First-principles data

the gas-phase ion-pair formation e⁻ + TiCl3(NSi2H6) → TiCl2(NSi2H6)⁺ (rearranged) + Cl⁻ + e⁻ | r²SCAN-D4//ωB97X-D3(BJ) (remark: not checked against measurements) | E<sub>th</sub> (thermochemical, 0 K) 7.82 eV
the gas-phase dissociative electron attachment e⁻ + RhCp(cod) → Rh(cod)⁻ + Cp, cod: 1,5-cyclooctadiene | r²SCAN-D4//ωB97X-D3(BJ) (remark: not checked against measurements; a ground state's spin is unsure) | E<sub>th</sub> (thermochemical, 0 K) 3.79 eV
dissociative electron ionisation of isolated Re(OH)<sub>2</sub> (products: Re(OH), OH⁺, 2 e⁻) | CCSD(T)//ωB97X-D3(BJ) (remark: not checked against measurements; a ground state's spin is unsure) | E<sub>th</sub> (thermochemical, 0 K) 17.42 eV
gas-phase dissociative electron attachment e⁻ + Ta(iPr)Cl4 → Ta(iPr)Cl3 + Cl⁻ | r²SCAN-D4//ωB97X-D3(BJ) (remark: not checked against measurements) | E<sub>th</sub> (thermochemical, 0 K) 0.39 eV
gas-phase electron–CF<sub>3</sub>CH<sub>2</sub>CH<sub>3</sub> collision process yielding the CH<sub>3</sub>CHCF<sub>3</sub>⁺ fragment ion, a neutral H atom and 2 free electrons, parent molecule: 1,1,1-trifluoropropane | B2GP-PLYP-D3(BJ)//ωB97X-D3(BJ) (remark: this method's mean absolute error is over its lab check's limit) | E<sub>th</sub> (thermochemical, 0 K) 13.06 eV
gas-phase negative-ion formation process TaI + e⁻ → I⁻ + Ta | r²SCAN-D4//ωB97X-D3(BJ) (remark: not checked against measurements; includes a large, rough spin-orbit shift; a ground state's spin is unsure; an atom's spin-orbit lowering may be too small) | E<sub>th</sub> (thermochemical, 0 K) -0.05 eV
ion-pair production in the gas phase (e + SnH(NH<sub>2</sub>)<sub>3</sub> → Sn(NH<sub>2</sub>)<sub>3</sub>⁺ + H⁻ + e) | r²SCAN-D4//ωB97X-D3(BJ) (remark: not checked against measurements; a structure keeps a stray imaginary mode) | E<sub>th</sub> (thermochemical, 0 K) 8.85 eV
the gas-phase dissociative ionization e⁻ + LaF2 → LaF + F⁺ + 2 e⁻ | PBE0-D3(BJ)//ωB97X-D3(BJ) (remark: not checked against measurements) | E<sub>th</sub> (thermochemical, 0 K) 23.96 eV
ion-pair production in the gas phase (e + VI<sub>2</sub> → VI⁺ + I⁻ + e) | B2GP-PLYP-D3(BJ)//ωB97X-D3(BJ) (remark: not checked against measurements) | E<sub>th</sub> (thermochemical, 0 K) 7.63 eV
dissociation of an isolated TaOCl<sub>3</sub> molecule into TaOCl<sub>2</sub> and Cl⁻ upon capture of a free electron | r²SCAN-D4//ωB97X-D3(BJ) (remark: not checked against measurements) | E<sub>th</sub> (thermochemical, 0 K) 1.36 eV
gas-phase dissociative electron attachment e⁻ + RuCpMe(CO) → RuCp(CO) + CH3⁻ | r²SCAN-D4//ωB97X-D3(BJ) (remark: not checked against measurements) | E<sub>th</sub> (thermochemical, 0 K) 2.52 eV
dipolar dissociation (DD) channel e⁻ + RuF5 → F⁻ + [RuF4]⁺ + e⁻ (gas phase) | B2GP-PLYP-D3(BJ)//ωB97X-D3(BJ) (remark: not checked against measurements; a ground state's spin is unsure) | E<sub>th</sub> (thermochemical, 0 K) 10.77 eV
the gas-phase dissociative electron attachment e⁻ + Si2H6 → SiH3⁻ + SiH3 | PBE0-D3(BJ)//ωB97X-D3(BJ) (remark: not checked against measurements) | E<sub>th</sub> (thermochemical, 0 K) 1.84 eV
gas-phase ion-pair formation e⁻ + MoCl(NMe2) → Mo(NMe2)⁺ + Cl⁻ + e⁻ | r²SCAN-D4//ωB97X-D3(BJ) (remark: not checked against measurements) | E<sub>th</sub> (thermochemical, 0 K) 7.10 eV
the gas-phase dissociative electron attachment e⁻ + SiF2(OSiH3) → SiF(OSiH3) + F⁻ | B2GP-PLYP-D3(BJ)//ωB97X-D3(BJ) (remark: not checked against measurements) | E<sub>th</sub> (thermochemical, 0 K) 1.22 eV
gas-phase dissociative ionization e⁻ + ZnCl2(NHMe2) → ZnCl2⁺ + HNMe2 + 2 e⁻ | PBE0-D3(BJ)//ωB97X-D3(BJ) (remark: not checked against measurements) | E<sub>th</sub> (thermochemical, 0 K) 12.50 eV